First-principles data

[r²SCAN+rVV10] bare monoclinic HfO2(-111), band of the symmetric C-H stretch of CH3 bonded to Si (the lower in wavenumber of 2 such; one mode per cell) at the reacting site after the step SiMe2(NMe2)2 → SiMe2(NMe2)* + NMe2*, 1.3 nm² cell (remark: such values missed their lab check in r2SCAN+rVV10; the product may have lower forms): harmonic vibrational frequency = 2968 cm^-1, anharmonic frequency (Morse estimate) = 2828 cm^-1, ν̃_harm with H replaced by ²H = 2139 cm^-1
[rev-vdW-DF2] hydroxylated (101) face of α-cristobalite SiO2 with 4.9 OH nm⁻² present as single silanols, band of the bend of CH bonded to two O (mixed with the antisymmetric O-C stretch of CH bonded to two O; the higher in wavenumber of 2 such; one mode per cell) at the reacting site after the step O-Ru(C5H5)* + HCOOH → O-Ru(O2CH)* + CpH (earlier: RuCp2 binds at O-H and loses Cp as CpH), 1.6 nm² surface cell (remark: such values missed their lab check in r2SCAN+rVV10; the product may have lower forms): harmonic vibrational frequency = 1244 cm^-1